Calculated properties

PET-OMat-S (machine-learned potential) predicts that FeNi2 in I4/mmm (remark: without LO-TO splitting) has a highest phonon wavenumber at q = 0 (without LO–TO splitting) of 281 cm^-1.

optB88-vdW predicts that BiSbSeTe2 in R3m (remark: without LO-TO splitting) has a highest phonon wavenumber at q = 0 (without LO–TO splitting) of 162 cm^-1.

EAM (force field) gives CoAgCu3 in Imm2 (remark: doubtful: it relaxed to a cell whose proportions differ from the given one's by over 8%; without LO-TO splitting) a highest phonon wavenumber at q = 0 (without LO–TO splitting) of 254 cm^-1.

PET-OMAD-S+D3(BJ) (machine-learned potential) gives Cd5SSe2Te2 in R3m (remark: without LO-TO splitting) a highest phonon wavenumber at q = 0 (without LO–TO splitting) of 282 cm^-1.